Within PBEsol, orthorhombic Ni2ZnCa2 [Immm, orthorhombic] is found to have a density of states within about 0.2 eV of the Fermi level of 0.515 states/eV per atom, a shear modulus (Hill average) of 31.41 GPa, a Young's modulus (Hill average) of 81.58 GPa, a Poisson's ratio (Hill average) of 0.298, a longitudinal speed of sound in a polycrystal of 4.804 km/s and a transverse speed of sound in a polycrystal of 2.575 km/s. Within HISS, trigonal Ga3PAsSb [P3m1, trigonal] (lattice parameters set to In3PAsSb values) is found to have a computed band gap of 0.00 eV. tetragonal Ca3SbIBr2 [P4/mmm, tetragonal] was studied in PBEsol, where its electron effective mass equals 0.31 electron masses. monoclinic MgSbS2Cl [C2/m, monoclinic] was studied in PET-OMAD-S (machine-learned potential), where its volume equals 21.9 Å³ per atom. Within LDA, rhombohedral Cu3ZnMg2 [R-3m, rhombohedral] is found to have a density of states within about 0.2 eV of the Fermi level of 0.376 states/eV per atom. Within LDA, MgZnO2 [R3m] (+2% biaxial strain in the (0001) plane, other dimensions held) (remark: doubtful) is found to have a hole mass (harmonic mean over directions) of 0.696 m_e. monoclinic ordered Sn0.25Si0.75O2 [P2/m, monoclinic] was studied in r2SCAN, where its volume equals 8.8 Å³ per atom. rhombohedral CuAgBa2 [R3m, rhombohedral] ((11-20)-plane biaxial strain: -3%, cell clamped out of plane) was studied in PBEsol, where its lowest optical phonon at the zone centre (negative if imaginary) equals 49.63 cm⁻¹. Within PBEsol, orthorhombic Al2GaScN4 [Cmmm, orthorhombic] (uniaxial strain ∥ [100]: -1.5%) is found to have an energy relative to the unstrained cell of 2.647 meV/atom and a uniaxial stress, positive in tension of -6.125 GPa. rhombohedral Cd3Mg2SeTe4 [R3m, rhombohedral] ((10-10)-plane biaxial strain: +2.4%, cell clamped out of plane) was studied in HSE06 (remark: without LO-TO splitting), where its highest zone-center phonon equals 283 cm⁻¹. Within MACE-MPA-0 (machine-learned potential), tetragonal VGe2W3 [P4/mmm, tetragonal] is found to have a formation energy of 0.14 eV per atom. Within PBEsol, rhombohedral Ti2Pt2GeSn [R3m, rhombohedral] is found to have a hole mass (harmonic mean over directions) of 0.723 m_e, a shear modulus (Hill average) of 62.30 GPa, a Young's modulus (Hill average) of 165.3 GPa, an elastic constant C11 of 250.2 GPa and an elastic constant C12 of 116.7 GPa. Within r2SCAN+SOC, CaLaNiCu [Amm2] (-3% uniaxial strain along [001]) is found to have a density of states within about 0.2 eV of the Fermi level of 0.716 states/eV per atom and a mean Fermi velocity of 3.543 10⁵ m/s. Be2SnGeP4 [I-4] was studied in r2SCAN, where its density equals 3.707 g/cm³, its mean distance to the nearest neighbour equals 2.240 Å, its lattice constant a equals 5.296 Å, its lattice constant c equals 10.64 Å and its mean distance from the Ge site to its 4 nearest neighbours equals 2.345 Å. Ni3Sn-type InTi3 was studied in PBEsol, where its volume equals 17.5 Å³ per atom. Within DD-RSH-CAM, dolomite (MgCaC2O6) (uniaxial strain ∥ [0001]: +1%) is found to have a computed band gap of 10.16 eV.